Simulation summary

Within r2SCAN+rVV10, PaRbSe$_{2}$Cl (space group P2$_{1}$/m) is found to have a closest Pa–Cl contact distance of 2.64 Å, a closest Pa–Se contact distance of 2.81 Å and a closest Rb–Cl contact distance of 3.23 Å.
Within DFT (r2SCAN), Sc3Co (space group Immm) is found to have a closest Sc–Co contact distance of 2.59 Å.
Within DFT (r2SCAN), Zr5Si (space group Cmmm) is found to have a closest Zr–Si contact distance of 2.99 Å and a shortest Zr–Zr distance of 3.00 Å.
FeMoTa$_{2}$ (space group P4/mmm) was studied in DFT (r2SCAN), where its closest Ta–Fe contact distance equals 2.72 Å and its closest Ta–Mo contact distance equals 2.72 Å.
Within r2SCAN+rVV10, NpBaTlS$_{4}$ (space group I4mm) is found to have a closest Np–S contact distance of 2.49 Å, a closest Tl–S contact distance of 3.04 Å and a closest Ba–S contact distance of 3.09 Å.
Within r2SCAN+rVV10, BiNaKRb (space group P6$_{3}$mc) is found to have a closest Na–Bi contact distance of 3.31 Å and a closest Rb–K contact distance of 3.75 Å.
Bi$_{3}$Al$_{2}$K$_{3}$ (space group Cmcm) was studied in r2SCAN+rVV10, where its closest Al–Bi contact distance equals 2.74 Å and its closest K–Bi contact distance equals 3.48 Å.
PaSc$_{3}$K$_{4}$S$_{8}$ (space group R$\bar{3}$m) was studied in DFT (r2SCAN), where its closest Sc–S contact distance equals 2.65 Å, its closest Pa–S contact distance equals 2.74 Å and its closest K–S contact distance equals 3.09 Å.
Within DFT (r2SCAN), GaZn$_{2}$Rh$_{2}$ (space group P4/mbm) is found to have a closest Rh–Ga contact distance of 2.40 Å and a closest Rh–Zn contact distance of 2.58 Å.
Within DFT (r2SCAN), Ir$_{2}$LaP$_{2}$ (space group I4/mmm) is found to have a closest Ir–P contact distance of 2.38 Å and a closest La–P contact distance of 3.18 Å.
Within DFT (r2SCAN), Nb14MoIn (space group P4/mmm) is found to have a shortest Nb–Nb distance of 2.79 Å, a closest Nb–Mo contact distance of 2.81 Å and a closest Nb–In contact distance of 2.94 Å.
Ca6Au5Zn (space group Immm) was studied in DFT (r2SCAN), where its closest Ca–Au contact distance equals 3.07 Å and its closest Ca–Zn contact distance equals 3.14 Å.